DFT results

With DFT-r2SCAN, we obtain for Np1 O6 Sr2 V1 [P2$_1$/c] a N$_v$ at room temperature of 5.8e+19 per cm³, an energy offset ΔE to the next same-spin valence band of 0.00 eV and an E$_{VBM}$ − E$_{VBM}$(opposite spin) of 2.69 eV.
With r2SCAN+U, we obtain for Br8 Ce2 Li1 Tl1 [P2/m] a DOS effective mass m$_d$* of the conduction band of 22 m₀, a N$_c$ at room temperature of 2.6e+21 per cm³, a gap to the next-higher conduction band in the same spin channel of 0.02 eV, a hole density-of-states effective mass of 30 m₀, a N$_v$ at room temperature of 4.1e+21 per cm³ and an energy offset ΔE to the next same-spin valence band of 0.27 eV.
With DFT-r2SCAN, we obtain for F1 Lu1 Mo2 O7 [P2/c] an energy above the convex hull of 0.0 meV per atom, an E$_{coh}$ per atom of 6.00 eV per atom and a density ρ of 5.35 g cm⁻³.
With DFT-HSE06, we obtain for Ca1 Li1 Np2 O8 [C2/m] a largest magnitude of the magnetisation integrated over one Np-centred atomic sphere of 0.88 Bohr magnetons.